Ni6Al5Si (Cmmm)
functional: TM
remark: doubtful: it includes the strain energy of another functional's geometry
formation energy per atom: -0.65 eV atom⁻¹

Ga2SbAs (P-6m2)
functional: HSE06
density of states within about 0.4 eV of the Fermi energy: 0.330 states/eV per atom

TaVPt2Se8 (P-1)
functional: HSE06
maximum spin magnetic moment on a single atom: 1.894 μB

bromoform (CHBr3) (P6_3)
functional: PBE0
computed minimum direct band gap: 5.971 eV

WSSe (P3m1), +1.5% biaxial strain in the (0001) plane
functional: GFN1-xTB (tight binding)
remark: doubtful: it relaxed to a cell whose proportions differ from the given one's by over 8%
hole conductivity effective mass (directional harmonic mean): 0.707 m0
strain energy Es: 5.438 meV/atom
mean in-plane normal stress in the tension-positive convention: 3.185 GPa

BiSbOSe2 (Cmc21)
functional: MACE-MPA-0+D3(BJ) (machine-learned potential)
lowest Γ-point phonon frequency excluding acoustic modes (imaginary reported as negative): -55.29 cm-1

Ca3ScAu4 (P4/mmm), -1.5% biaxial strain in the (001) plane
functional: PET-MAD-S 1.6 (machine-learned potential)
cell volume per atom: 22.1 Å^3/atom

SeO2 (P4_2/mbc), -2.4% uniaxial strain along [100]
functional: r²SCAN+D3(BJ)
unit-cell parameter c: 5.071 Å
volumetric mass density: 4.270 g cm⁻³
⟨dNN⟩: 1.694 Å
shortest bond length from O to its first coordination sphere: 1.638 Å
distance from O to its farthest first-shell neighbor: 1.809 Å
⟨ε⊥⟩: 0.790 %
measured: unstrained SeO2 (selenolite, P42/mbc): density 4.16 g/cm³ (calculated from X-ray cell); unstrained SeO2 (tetragonal, P42/mbc): a = 8.35, c = 5.05 Å

LuAg2O4 (I41/a)
functional: PBEsol
formation energy per atom: -1.40 eV atom⁻¹

Ag2ZnSiS2Se2 (C2)
functional: HSE06
remark: doubtful: it includes the strain energy of another functional's geometry
formation energy per atom: -0.52 eV atom⁻¹

Ag2F3 (P4/mmm)
functional: HSE06
remark: doubtful: the run may have ended in a false, metastable or unconverged electronic or spin state
density of states within about 0.2 eV of the Fermi energy: 0.262 states/eV per atom

V12W2SiGe (Fm-3)
functional: PBEsol
density of states within about 0.4 eV of the Fermi energy: 0.968 states/eV per atom